DFT results

At the r2SCAN level, Zr3Au4 in I4/mmm shows an atomic volume of 19.4 A^3/atom. At the r2SCAN+rVV10 level, La6InSe5 in C2/m shows a number of electrons in occupied 5d states per La atom of 2.1, a number of electrons in occupied 4f states per La atom of 0.2, a centre of gravity of the occupied La 4f states with respect to the Fermi energy of -2.18 eV, a number of electrons in occupied 5s states per In atom of 1.2, a centre of gravity of the occupied In 5s states with respect to the Fermi energy of -5.12 eV and a number of electrons in occupied 5p states per In atom of 2.2. According to r2SCAN, Ba2IrZn3Sn4 in P-4m2 has a C_abs/V of a small sphere in water (400–700 nm) of 20 μm²/μm³ and a C_abs/V of a small sphere in water (700–1350 nm) of 6.1 μm²/μm³. At the HSE06 level, Y3PSe2 in P-3m1 shows a computed band-gap energy of 0.00 eV. At the r2SCAN+rVV10 level, KBeVTe3 in P21/m shows an effective mass of electrons of 2.80 m_0. At the r2SCAN+rVV10 level, SrBi2Se4 in Cmcm shows a C11 of 97.9 GPa, a C12 of 39.8 GPa, a C13 of 32.0 GPa, a C22 of 76.3 GPa, a C23 of 44.1 GPa and a C33 of 80.5 GPa. At the r2SCAN level, MgTiRhPt in F-43m shows an ε″ (interband, 0.5 eV) of 47, an ε″ (interband, 0.75 eV) of 49, an ε″ (interband, 1 eV) of 24, an ε″ (interband, 1.25 eV) of 16, an ε″ (interband, 1.5 eV) of 17 and an ε″ (interband, 2 eV) of 15. At the r2SCAN level, Hf6RuZn5 in Cmmm shows a density of electronic states at ε_F of 0.19 per eV per atom. At the r2SCAN level, ordered Zr0.5Ti0.5As in P-6m2 shows an ε″ (interband, 0.5 eV) of 56, an ε″ (interband, 0.75 eV) of 45, an ε″ (interband, 1 eV) of 36, an ε″ (interband, 1.25 eV) of 32, an ε″ (interband, 1.5 eV) of 24 and an ε″ (interband, 2 eV) of 14. According to r2SCAN, V4Mn3Ni in Pmmm has a λ_dip (reflectance) of 510 nm and a R at the reflectance dip of 48 %. At the r2SCAN level, V5TcSi2 in P-4m2 shows a Fermi-level DOS projected onto V 3d orbitals (per eV per V atom) of 0.61, a Fermi-level DOS projected onto Tc 4d orbitals (per eV per Tc atom) of 0.17 and a Fermi-level DOS projected onto Si 3p orbitals (per eV per Si atom) of 0.071. According to r2SCAN+rVV10, C12H12CrO6 in R3 has a H–O nearest-neighbor distance of 0.99 Å, a H–C nearest-neighbor distance of 1.08 Å, a C–O nearest-neighbor distance of 1.16 Å, a C–C nearest-neighbor distance of 1.40 Å and a Cr–C nearest-neighbor distance of 1.82 Å. At the r2SCAN level, SrPtAuIn2 in P4/nmm shows a R(450 nm) of 60 %, a R(550 nm) of 71 %, a R(633 nm) of 69 % and a R(650 nm) of 69 %. According to HSE06, CdSnSbAs in R3m has a computed band-gap energy of 0.00 eV. According to r2SCAN, La8CoCu2 in C2/m has a Fermi-level DOS projected onto La 5d orbitals (per eV per La atom) of 1.00, a Fermi-level DOS projected onto La 4f orbitals (per eV per La atom) of 0.10, a Fermi-level DOS projected onto Co 3d orbitals (per eV per Co atom) of 0.33 and a Fermi-level DOS projected onto Cu 3d orbitals (per eV per Cu atom) of 0.085. At the r2SCAN+rVV10 level, Rb3Pb2US6 in C2/m shows an E_VBM − E_VBM(opposite spin) of 0.11 eV and an energy of the other spin channel's band edge above the conduction band minimum of 0.32 eV. According to r2SCAN, Zr2PtAu in P21/m has a hyperbolic window width of 0.00 eV and an interband ε_2 averaged over 800–2500 nm of 33. According to r2SCAN, LaPdAsO in P4/nmm has a number of electrons in occupied 4s states per As atom of 1.6, a centre of gravity of the occupied As 4s states with respect to the Fermi energy of -11.64 eV, a number of electrons in occupied 4p states per As atom of 3.6, a centre of gravity of the occupied As 4p states with respect to the Fermi energy of -3.64 eV, a number of electrons in occupied 2p states per O atom of 4.7 and a centre of gravity of the occupied O 2p states with respect to the Fermi energy of -4.09 eV. At the r2SCAN level, Nb3In in P4/mmm shows a C_abs/V of a small sphere in water (400–700 nm) of 12 μm²/μm³ and a C_abs/V of a small sphere in water (700–1350 nm) of 3.6 μm²/μm³. According to r2SCAN, Ni14IrPt in Amm2 has an average net Bader charge per Ni atom of 0.07 e, an average net Bader charge per Ir atom of -0.43 e and an average net Bader charge per Pt atom of -0.59 e. According to r2SCAN+rVV10, Tl2TeO3 in P21/c has a tellurium electric field gradient (V_zz) of -44.6 ×10²¹ V/m² and a η of the EFG at Te of 0.06. At the r2SCAN+U level, YbGe2VO7 in P1 shows a Ge–O nearest-neighbor distance of 1.73 Å, a V–O nearest-neighbor distance of 1.94 Å and an Yb–O nearest-neighbor distance of 2.20 Å. At the r2SCAN level, SrCuSn6 in P4/mmm shows a lightness in the CIE L*a*b* color space of 87, a CIELAB a* of 0.00, a CIELAB b* of 2 and a metric chroma C*_ab of 2. At the r2SCAN+rVV10 level, Sr3Ga2As4 in C2/c shows a C11 of 92.7 GPa, a C12 of 23.1 GPa, a C13 of 32.9 GPa, a C22 of 116 GPa, a C23 of 25.9 GPa and a C33 of 78.3 GPa. At the r2SCAN+rVV10 level, Na3PTe4 in I-43m shows a Drude plasma frequency of 0.41 eV, a v_F,rms of 2.00 ×10⁵ m/s and a ρ_0 × λ of 688 ×10⁻¹⁶ Ω m². At the r2SCAN+U level, CaMgNiF6 in P-31c shows a Pugh's ratio B/G of 2.29, a P-wave velocity V_P of 6.21 km s⁻¹, a speed of sound (transverse waves) of 3.26 km s⁻¹, an average sound velocity of 3.65 km s⁻¹, a Debye temperature θ_D of 467 K and a minimum lattice contribution to the thermal conductivity of 1.3 W/m·K. At the r2SCAN level, Cu2ZnSbS4 in I-42m shows a real part of the dielectric constant at a wavelength of 633 nm of 9.2 and an imaginary dielectric function ε_2(633 nm) of 3.2. At the r2SCAN+rVV10 level, Cs2Mg3SnAs4 in Cm shows a tin electric field gradient (V_zz) of -8.19 ×10²¹ V/m² and a η of the EFG at Sn of 0.95. According to r2SCAN, Sr2SmPaO6 in P21/c has a valence-band separation E_v1 − E_v2 of 0.00 eV. According to r2SCAN, SrPd2In3 in Cmcm has a Pd–In nearest-neighbor distance of 2.69 Å and a Sr–In nearest-neighbor distance of 3.43 Å. At the r2SCAN level, Cu5Au6Sb in P2/m shows a Cu–Au nearest-neighbor distance of 2.62 Å and an Au–Sb nearest-neighbor distance of 2.86 Å. At the r2SCAN+rVV10 level, Hf2ZrSe6 in C2/m shows a conduction-band mass along the layers of 0.35 m_0, a density of states effective mass for electrons of 1.1 m_0, a conduction band effective density of states N_c at 300 K of 2.9e+19 cm^-3, a CB1–CB2 separation of 0.28 eV, an effective mass of a hole (m*_h) of 0.36 m_0 and a hole mass m_h along the layers of 0.26 m_0.